{"compound": "Sc2HfS5", "space_group": "Cmcm, #63", "system": "free holes", "method": "r2SCAN + SOC", "Seebeck coefficient at 300 K (doping 1e+18 per cm³) [μV/K]": 471, "Seebeck coefficient at 300 K (doping 1e+19 per cm³) [μV/K]": 276, "Seebeck coefficient at 300 K (doping 1e+20 per cm³) [μV/K]": 110, "Seebeck coefficient at 300 K (doping 1e+21 per cm³) [μV/K]": 33}
{"compound": "moganite (SiO2)", "space_group": "C2/c, #15", "system": "conduction electrons", "method": "r2SCAN + SOC", "Seebeck coefficient at 300 K (doping 1e+18 per cm³) [μV/K]": -404, "Seebeck coefficient at 300 K (doping 1e+19 per cm³) [μV/K]": -213, "Seebeck coefficient at 300 K (doping 1e+20 per cm³) [μV/K]": -69}
{"compound": "phase III Na2SO4", "system": "conduction electrons", "method": "r2SCAN + SOC", "Seebeck coefficient at 300 K (doping 1e+18 per cm³) [μV/K]": -411, "Seebeck coefficient at 300 K (doping 1e+19 per cm³) [μV/K]": -219, "Seebeck coefficient at 300 K (doping 1e+20 per cm³) [μV/K]": -72}
{"compound": "Mg2ZnF6", "space_group": "Pnnm, #58", "system": "free holes", "method": "HSE06 + SOC", "remark": "The holes are so heavy that they may hop rather than move in bands, which the calculation assumes", "Seebeck coefficient at 300 K (doping 1e+18 per cm³) [μV/K]": 801, "Seebeck coefficient at 300 K (doping 1e+19 per cm³) [μV/K]": 603, "Seebeck coefficient at 300 K (doping 1e+20 per cm³) [μV/K]": 404, "Seebeck coefficient at 300 K (doping 1e+21 per cm³) [μV/K]": 206}
{"compound": "CaWO4", "space_group": "I41/a", "system": "electrons", "method": "r2SCAN + SOC", "Seebeck coefficient at 300 K (doping 1e+18 per cm³) [μV/K]": -672, "Seebeck coefficient at 300 K (doping 1e+19 per cm³) [μV/K]": -475, "Seebeck coefficient at 300 K (doping 1e+20 per cm³) [μV/K]": -281, "Seebeck coefficient at 300 K (doping 1e+21 per cm³) [μV/K]": -121}
{"compound": "BaZrWO6", "space_group": "P-31c, #163", "system": "conduction electrons", "method": "HSE06 + SOC", "Seebeck coefficient at 300 K (doping 1e+18 per cm³) [μV/K]": -721, "Seebeck coefficient at 300 K (doping 1e+19 per cm³) [μV/K]": -523, "Seebeck coefficient at 300 K (doping 1e+20 per cm³) [μV/K]": -326, "Seebeck coefficient at 300 K (doping 1e+21 per cm³) [μV/K]": -132}
{"compound": "BiO2", "space_group": "C2/c, #15", "system": "conduction electrons", "method": "HSE06 + SOC", "Seebeck coefficient at 300 K (doping 1e+18 per cm³) [μV/K]": -522, "Seebeck coefficient at 300 K (doping 1e+19 per cm³) [μV/K]": -326, "Seebeck coefficient at 300 K (doping 1e+20 per cm³) [μV/K]": -146, "Seebeck coefficient at 300 K (doping 1e+21 per cm³) [μV/K]": -35}
{"compound": "Al(OH)3", "space_group": "P212121", "system": "electrons", "method": "r2SCAN + SOC", "Seebeck coefficient at 300 K (doping 1e+18 per cm³) [μV/K]": -385, "Seebeck coefficient at 300 K (doping 1e+19 per cm³) [μV/K]": -196, "Seebeck coefficient at 300 K (doping 1e+20 per cm³) [μV/K]": -60}
{"compound": "Ag2InGaTe4", "space_group": "I-42m, #121", "system": "conduction electrons", "method": "r2SCAN + SOC", "remark": "The undoped crystal's own electrons and holes change the coefficient by 10 μV/K or more up to 10¹⁹ per cm³ at 600 K and up to 10¹⁹ at 900 K, and the second set's often at heavier doping and lower temperature too. Those values hang on the gap, and on giving electrons and holes the same relaxation time. r2SCAN usually makes a gap too narrow. HSE06 gives these bands a gap of 0.43 eV", "Seebeck coefficient at 300 K (doping 1e+18 per cm³) [μV/K]": -116, "Seebeck coefficient at 300 K (doping 1e+19 per cm³) [μV/K]": -98, "Seebeck coefficient at 300 K (doping 1e+20 per cm³) [μV/K]": -53}
{"compound": "ScGaO3", "space_group": "R-3, #148", "system": "free holes", "method": "r2SCAN + SOC", "Seebeck coefficient at 300 K (doping 1e+18 per cm³) [μV/K]": 788, "Seebeck coefficient at 300 K (doping 1e+19 per cm³) [μV/K]": 590, "Seebeck coefficient at 300 K (doping 1e+20 per cm³) [μV/K]": 392, "Seebeck coefficient at 300 K (doping 1e+21 per cm³) [μV/K]": 201}
{"compound": "PtGeSe3", "space_group": "C2/m, #12", "system": "conduction electrons", "method": "r2SCAN + SOC", "remark": "The undoped crystal's own electrons and holes change the coefficient by 10 μV/K or more up to 10¹⁸ per cm³ at 900 K, and the second set's often at heavier doping and lower temperature too. Those values hang on the gap, and on giving electrons and holes the same relaxation time. r2SCAN usually makes a gap too narrow. HSE06 gives these bands a gap of 1.34 eV", "Seebeck coefficient at 300 K (doping 1e+18 per cm³) [μV/K]": -374, "Seebeck coefficient at 300 K (doping 1e+19 per cm³) [μV/K]": -185, "Seebeck coefficient at 300 K (doping 1e+20 per cm³) [μV/K]": -53, "Seebeck coefficient at 300 K (doping 1e+21 per cm³) [μV/K]": -47}
{"compound": "BaGa2O4", "space_group": "Cc, #9", "system": "free holes", "method": "HSE06 + SOC", "remark": "The holes are so heavy that they may hop rather than move in bands, which the calculation assumes", "Seebeck coefficient at 300 K (doping 1e+18 per cm³) [μV/K]": 743, "Seebeck coefficient at 300 K (doping 1e+19 per cm³) [μV/K]": 545, "Seebeck coefficient at 300 K (doping 1e+20 per cm³) [μV/K]": 348, "Seebeck coefficient at 300 K (doping 1e+21 per cm³) [μV/K]": 158}
{"compound": "Nb3S5", "space_group": "P1, #1", "system": "conduction electrons", "method": "r2SCAN + SOC", "remark": "The undoped crystal's own electrons and holes change the coefficient by 10 μV/K or more up to 10²¹ per cm³ at 300 K, up to 10²¹ at 600 K and up to 10²¹ at 900 K, and the second set's often at heavier doping and lower temperature too. Those values, of which some even have their sign reversed, hang on the overlap, and on giving electrons and holes the same relaxation time. r2SCAN can close a real gap. HSE06 gives these bands no gap", "Seebeck coefficient at 300 K (doping 1e+18 per cm³) [μV/K]": 29, "Seebeck coefficient at 300 K (doping 1e+19 per cm³) [μV/K]": 25, "Seebeck coefficient at 300 K (doping 1e+20 per cm³) [μV/K]": -6, "Seebeck coefficient at 300 K (doping 1e+21 per cm³) [μV/K]": -39}
{"compound": "NaPd3Si2", "space_group": "Imm2, #44", "system": "conduction electrons", "method": "HSE06 + SOC", "Seebeck coefficient at 300 K (doping 1e+18 per cm³) [μV/K]": -8, "Seebeck coefficient at 300 K (doping 1e+19 per cm³) [μV/K]": -8, "Seebeck coefficient at 300 K (doping 1e+20 per cm³) [μV/K]": -8, "Seebeck coefficient at 300 K (doping 1e+21 per cm³) [μV/K]": -5}
{"compound": "CuGaCOCl4", "space_group": "P-1, #2", "system": "free holes", "method": "r2SCAN + SOC", "remark": "The holes are so heavy that they may hop rather than move in bands, which the calculation assumes", "Seebeck coefficient at 300 K (doping 1e+18 per cm³) [μV/K]": 761, "Seebeck coefficient at 300 K (doping 1e+19 per cm³) [μV/K]": 563, "Seebeck coefficient at 300 K (doping 1e+20 per cm³) [μV/K]": 364, "Seebeck coefficient at 300 K (doping 1e+21 per cm³) [μV/K]": 162}
{"compound": "InSbSe", "space_group": "Pm", "system": "holes", "method": "HSE06 + SOC", "Seebeck coefficient at 300 K (doping 1e+18 per cm³) [μV/K]": 477, "Seebeck coefficient at 300 K (doping 1e+19 per cm³) [μV/K]": 281, "Seebeck coefficient at 300 K (doping 1e+20 per cm³) [μV/K]": 108, "Seebeck coefficient at 300 K (doping 1e+21 per cm³) [μV/K]": 23}